PdTiZn [P-62m]
functional: r2SCAN meta-GGA
E_f: -0.49 eV per atom